First-principles data

Al2O3 on InGaZnO4 (both amorphous), O vacancy with added F (charge +1; 6.3 Å into the amorphous InGaZnO4 from the interface; nearest its centre are F at 0.0 Å, Ga at 2.0 Å and Zn at 2.2 Å) in a stack
functional: PBEsol on HSE06 geometries
remark: atoms' shifts narrowly missed their lab check; one small model of the interface
initial-state Ga 2p binding-energy shift caused by the defect (one atom 3.2 Å from the defect's centre): 0.25 eV
initial-state O 1s binding-energy shift caused by the defect (one atom 3.2 Å from the defect's centre): 0.35 eV
initial-state In 3d binding-energy shift caused by the defect (one atom 3.5 Å from the defect's centre): 0.25 eV

GaN(10-10), with one F on each top Ga and one H on each top N, surface F atom (bonded to Ga, and to Hf of the adsorbate; 0.2 Å above the adsorbate-free surface's top heavy atom; one of 2 alike) beside reacted Hf(NMe2)4 (turned into C8H25HfN4 (with H from the slab, on F)), coverage 1.01 per nm²
functional: HSE06 ΔSCF on r2SCAN+rVV10 geometries
remark: its lab check passed, but had no case like this; other products may be lower
core-level F 1s binding energy (from the vacuum level of the adsorbate-free surface, calibrated to one measured line): 691.87 eV

2H-WS2 [No. 194], Cl_{S} center, net spin 0 μB at charge +1 and 1 μB at charge 0
functional: r²SCAN
remark: such barriers missed their lab check, and real ones can be far lower
classical capture barrier from the configuration-coordinate curves (hole capture at charge 0): 0.29 eV

VN [No. 187], silver diffusion via vacancies, on N's site, paired with a vacancy of N, rich limits set by the pure elements or spontaneous vacancies, ignoring other compounds
functional: RPBE on r2SCAN geometries
remark: the same calculation in r2SCAN missed its lab check; an upper bound; diffusion in real samples may be far faster
activation energy of diffusion with equilibrium vacancies (V-rich): 3.13 eV
activation energy of diffusion with equilibrium vacancies (N-rich): 5.08 eV

amorphous Ga-Zn-O with Ga:Zn = 1:5, Zn atom (bonded to 4 O; 2.97 Å from the defect) at interstitial H (charge -1; as a hydroxyl; nearest metals Zn at 2.3 Å, Zn at 2.3 Å, Ga at 2.4 Å, Zn at 2.4 Å and Zn at 2.6 Å)
functional: r²SCAN
remark: such values missed their lab check; a learned potential made the glass; it may ionize in a larger cell; metals trap two of the electrons, and in HSE06 such forms are almost never as stable as charge +1
quadrupole coupling C_Q of ⁶⁷Zn: -18.3 MHz
field-gradient asymmetry η: 0.76

CH3COOH adsorbed on bare Re(0001), coverage 0.95 per nm², intact
functional: rev-vdW-DF2
remark: at best metastable, as a reacted form is lower in r2SCAN+rVV10
shortest bond from adsorbate O to surface Re: 2.19 Å

HCl attack on a Ga(OH)F(H2O)-OGa(OH)2(H2O) cluster representing Ga2O3 with Ga–O bond rupture in aqueous medium, 3 further explicit waters, etchant at 1 mol/L, its parts already together, a path on which the metal first binds the new group
functional: PBE0-D3(BJ)/SMD//B3LYP-D4
remark: this method missed its lab check; the change with temperature is unreliable; the metal has fewer neighbors than in many solids, so may react far more easily than its film; the metal may hold too few waters; ωB97M-V's barriers on metals are below measured ones; forms with a further bridge, which can be much lower, were left out
log10 of the Eyring rate per bond in s⁻¹ (80 °C, 1 mol/L of preassociated etchant): 5.7

polar Pca2₁ phase of ZrO2 with 12.5 cat.% Gd and compensating vacancies on 3.12% of O sites, clamped to the polar phase's (111) plane at 0% biaxial strain, in its own lowest orientation, one quasi-random Zr28Gd4O62 cell
functional: r2SCAN+rVV10
effective coordination number of Gd: 6.9
mean bond length of Gd: 2.332 Å
effective coordination number of Zr: 6.5
mean bond length of Zr: 2.138 Å
effective coordination number of O: 3.3
mean bond length of O: 2.152 Å

(0001)-oriented ZnO surface [No. 186], wurtzite structure, 20.9 Å slab, with a stepped cut in a cell of 6.48 × 6.48 Å at 60°, on one of the slab's two faces, for the O atom 0.24 Å below the outermost atom
functional: r²SCAN
remark: may depend on the slab's thickness
Bader charge: -1.25 e
shortest O-Zn distance: 1.927 Å

bare Co(0001), C atom (bonded to 2 H and 2 C; one of 2 alike) of intact adsorbed tricarbonyl(1,3-cyclohexadiene)ruthenium, coverage 1.19 per nm²
functional: r2SCAN ΔSCF on r2SCAN+rVV10 geometries
remark: not checked against measurements
initial-state part of the C 1s shift (relative to C bonded to 2 H and 2 C in gaseous Ru(chd)(CO)3, after adding the adsorbate-free surface's work function): 0.74 eV

bare Ru(0001) surface, band of the rock of CH3 bonded to C (the 3rd highest in wavenumber of 4 such; 2 modes per cell) at the reacting site after the step AlMe2(OiPr) → AlMe(OiPr)* + Me*, 1.0 nm² cell
functional: rev-vdW-DF2
remark: not checked against measurements; the product may have lower forms
infrared intensity (per cell, field normal to the surface): 2.2 km/mol

bare InP(111)A(2×2) slab, reaction PH2C(CH3)3(g) → PHC(CH3)3* + H* (dissociative adsorption; PHC(CH3)3 goes to the In atom and H to the P atom) at two bonded surface atoms (bare In and bare P), 1.80 nm² cell
functional: rev-vdW-DF2//r2SCAN+rVV10
remark: r2SCAN+rVV10 missed its lab check on barriers
activation barrier (from the adsorbed state): 1.09 eV
transition-state energy (relative to the separated reactants): 0.38 eV
reverse barrier: 0.93 eV

amorphous Ga-Zn oxide (Ga:Zn = 2:1), O atom (bonded to 1 Ga and 2 Zn; 2.23 Å from the defect) at interstitial H (charge -1; as a hydroxyl; nearest metals Ga at 2.4 Å, Zn at 2.5 Å, Zn at 3.1 Å, Ga at 3.1 Å and Zn at 3.2 Å)
functional: HSE06 on r2SCAN geometries
remark: such values missed their lab check; a learned potential made the glass; it may ionize in a larger cell; metals trap two of the electrons
quadrupole coupling C_Q of ¹⁷O: 4.36 MHz

the aqueous cleavage of the Si-Si bond of SiH3-SiH3 (a cluster model of silicon) by F⁻, 1 further explicit water, etchant at 1 mol/L, associative path
functional: PBE0-D3(BJ)/SMD//B3LYP-D4
remark: this method missed its lab check; with so few waters the separated reactants lie too high, so the etchant seems too reactive
Gibbs energy of the reactant complex relative to the separated reactants (25 °C): 25.7 kJ/mol
Gibbs energy of the first intermediate relative to the separated reactants (adduct, 25 °C): 19.3 kJ/mol
Gibbs energy of the second intermediate relative to the separated reactants (with the bond broken and a new group on the center, 25 °C): 48.0 kJ/mol
Gibbs energy of the third intermediate relative to the separated reactants (with the bond broken and a new group on the center, 25 °C): 47.5 kJ/mol
Gibbs energy of the fourth transition state relative to the separated reactants (H transfer, 25 °C): 48.2 kJ/mol
Gibbs energy of the product complex relative to the separated reactants (25 °C): -45.5 kJ/mol

TaN [No. 189], phosphorus trapped by the nitrogen vacancy
functional: r²SCAN
remark: not checked against measurements; the small cell strains the interstitial, raising its energy
log10 of the vacancies per host atom needed to trap half of the P (100 °C): -55.9
log10 of the vacancies per host atom needed to trap half of the P (400 °C): -30.8
log10 of the vacancies per host atom needed to trap half of the P (800 °C): -19.2

Ruddlesden-Popper phase Ca4Zr3O10, (001) film at +2% biaxial strain, space group Pc
functional: r2SCAN+rVV10
remark: not checked against measurements; the Ruddlesden-Popper cell can't hold tilts that may lower it
strain energy relative to the stress-free cell: 204.4 meV per formula unit
mean in-plane stress (positive if tensile): 4.6 GPa

Ti2CN [No. 141], Ni_{i} center, an ordered alloy
functional: RPBE on r2SCAN geometries
remark: not checked against measurements
solution energy (against bulk Ni): 5.10 eV

interstitial O in loosely packed, low-density amorphous InGaZnO4 (5.53 g/cm³), charge -1, with O bonded to Ga at 1.85 Å, Zn at 1.99 Å, In at 2.17 Å, Zn at 2.22 Å
functional: r²SCAN
remark: a learned potential made the glass
Bader charge of that O: -1.30 e

surface reaction CH3OH* + Cl* ⟶ CH3O* + HCl* on the Rh(100) slab
functional: harmonic transition-state theory on optB88-vdW//rev-vdW-DF2
remark: the same calculation in rev-vdW-DF2 missed its lab check on barriers; freeing the products takes more than this barrier; the path's real top is probably higher; only an estimate, as no saddle converged; a reactant or product has no intact minimum
log10 of the forward rate constant in s⁻¹ (200 °C, per site at unit coverages): 1.0
log10 of the forward rate constant in s⁻¹ (300 °C, per site at unit coverages): 3.3
log10 of the forward rate constant in s⁻¹ (400 °C, per site at unit coverages): 4.9

a single Sb adatom on Mg(0001)
functional: r2SCAN+rVV10
distance to the nearest Mg atom (at the easiest hop's saddle): 2.79 Å
height above the clean surface's outermost atom (at the easiest hop's saddle): 1.98 Å
magnitude of its Hirshfeld spin moment (at the easiest hop's saddle): 0.00 μB

near-interfacial V_O defect with one N atom added, a-Hf0.5Zr0.5O2 on a-SiO2, 1.2 Å into the amorphous Hf0.5Zr0.5O2 from interface 1
functional: HISS
remark: one site in one model; shallow levels aren't counted; the passivant doesn't stay bonded at the defect; the defect moves or rebonds away from this site; includes a wider rearrangement of the stack; a more oxidized form may be more stable
stable charge with the Fermi level at the VBM of amorphous Hf0.5Zr0.5O2: 5 e
stable charge with the Fermi level at the CBM of amorphous Hf0.5Zr0.5O2: -1 e

initially bare bixbyite Y2O3(111) surface after replacement of 1.5 O/nm² with Br (2 Br per O replaced), 1.94 nm² cell
functional: rev-vdW-DF2//r2SCAN+rVV10
shift of the vacuum level from the unmodified surface (against the potential deep in the slab): 0.94 eV

rhombohedral LaAlO3 [R-3c], N on O's site next to Si on Al's site, charge +4, C1 symmetry, local vibrational mode: the 3rd highest of 5 found about its light atoms, shared by the defect's N and Si
functional: r²SCAN
remark: its lab check passed, but had no case like this
isotope shift of the harmonic wavenumber (³⁰Si in place of ²⁸Si at the defect's Si): -9.9 cm-1
isotope shift of the harmonic wavenumber (¹⁵N in place of ¹⁴N at the defect's N): -10.2 cm-1

solid C7H20BNSi (SMILES [BH3-][N+]1([Si](C)(C)C)CCCC1), molecular crystal, space group P21/c, 4 formula units per primitive cell
functional: rev-vdW-DF2
remark: this method missed its lab check on differences between like compounds
change in zero-point energy on sublimation: -3.6 kJ/mol